First-principles data

| Compound | System | Theory | Remark | ¹⁷O QCC (C_Q) [MHz] |
|---|---|---|---|---|
| low-density non-crystalline InGaZnO₄ (mass density 5.24 g/cm³) | O atom (bonded to 2 Ga and 1 Zn; 3.86 Å from the defect) at an O vacancy holding two H (charge +2; as one H on metal and a hydroxyl; the missing O was bonded to 2 In and 2 Zn; nearest metals Zn at 1.9 Å, Zn at 2.0 Å, In at 2.3 Å, In at 2.7 Å and Ga at 3.5 Å) | LAK on r2SCAN geometries | such values missed their lab check; a learned potential made the glass | 5.35 |